DFT results

## cubic caesium tin bromide
SCAN results
hole mass (harmonic mean over directions): 0.062 m_e

## Ba3HfSn2O9 [P4/mmm]
DFT-PBE results
hole mass (harmonic mean over directions): 1.932 m_e

## BaPbN2C2S2Cl2 [Pm, monoclinic]
WC results
remark: doubtful
hole mass (harmonic mean over directions): 0.913 m_e

## WMo3S8 [P-6m2], -0.75% uniaxial strain along [11-20]
PBE+D3(BJ) results
hole mass (harmonic mean over directions): 0.731 m_e
energy relative to the unstrained cell: 0.723 meV/atom
uniaxial stress, positive in tension: -1.668 GPa

## B-divanadium pentoxide [C2/c, monoclinic]
DFT (LDA) results
hole mass (harmonic mean over directions): 1.898 m_e

## MgZn2S3 [Cc, monoclinic], +1.8% [001]/[010] shear strain
DFT (LDA) results
hole mass (harmonic mean over directions): 0.493 m_e
energy relative to the unstrained cell: 0.674 meV/atom
shear stress: 0.609 GPa

## HfZrTi2O8 [Amm2, orthorhombic]
DFT (LDA) results
remark: doubtful
hole mass (harmonic mean over directions): 1.134 m_e

## lutetium orthoniobate [P2_1, monoclinic]
DFT-PBE results
remark: doubtful
hole mass (harmonic mean over directions): 2.239 m_e

## Cd3SeTe2 [Imm2, orthorhombic], biaxially strained by +0.75% in the (010) plane
WC results
hole mass (harmonic mean over directions): 0.144 m_e
energy relative to the unstrained cell: 0.778 meV/atom
mean in-plane stress, positive in tension: 0.507 GPa

## ordered Ga0.25Al0.75N [P-43m, cubic]
WC results
hole mass (harmonic mean over directions): 0.628 m_e

## RbCuTiN2 [P-4m2, tetragonal], ε_[100] = +3%, uniaxial
DFT-r2SCAN results
hole mass (harmonic mean over directions): 1.234 m_e
energy relative to the unstrained cell: 6.677 meV/atom
uniaxial stress, positive in tension: 4.392 GPa

## YAlGa6N8 [C2/m, monoclinic]
DFT-r2SCAN results
hole mass (harmonic mean over directions): 0.439 m_e

## TaNb2AsO10 [Pm, monoclinic], under 16 GPa
DFT-r2SCAN results
hole mass (harmonic mean over directions): 1.552 m_e

## Ca2HfZrO6 [P4/mmm, tetragonal], in the Sr2HfZrO6 lattice
DFT-PBEsol results
remark: doubtful
hole mass (harmonic mean over directions): 1.307 m_e

## CsBa2PI2 [P-6m2, hexagonal], +3.38% [0001]/[11-20] shear strain
PBE+D3 results
remark: doubtful
hole mass (harmonic mean over directions): 5.489 m_e

## GeBi2Te4 [R-3m], at 4.5 GPa
rev-vdW-DF2 results
hole mass (harmonic mean over directions): 0.032 m_e

## Bi2S3, sheet, +2% biaxial strain in its plane
PBEsol+D3(BJ) results
hole mass (harmonic mean over directions): 1.321 m_e
energy relative to the unstrained cell: 5.005 meV/atom
mean in-plane stress, positive in tension: 1.099 N/m

## BaSr2P2O8 [R-3m, rhombohedral], biaxially strained by +4.5% in the (0001) plane
DFT-r2SCAN results
hole mass (harmonic mean over directions): 2.286 m_e

## ordered Sc0.75In0.25N [R-3m, rhombohedral]
DFT-PBEsol results
hole mass (harmonic mean over directions): 0.388 m_e

## H2SeO3 [P1, triclinic]
vdW-DF-cx results
hole mass (harmonic mean over directions): 2.901 m_e

## KLaZr2O6 [Pmm2]
DFT-PBEsol results
remark: doubtful
hole mass (harmonic mean over directions): 2.086 m_e

## ordered W0.5Mo0.5S2 [Pmma, orthorhombic], under 4 GPa
PBE+D3(BJ) results
hole mass (harmonic mean over directions): 0.574 m_e

## LaAgTi2O6 [P4/mmm, tetragonal], biaxially strained by +1.2% in the (001) plane
DFT-PBEsol results
remark: doubtful
hole mass (harmonic mean over directions): 1.501 m_e

## ordered InP0.75As0.25 [Cm, monoclinic]
DFT-r2SCAN results
hole mass (harmonic mean over directions): 0.163 m_e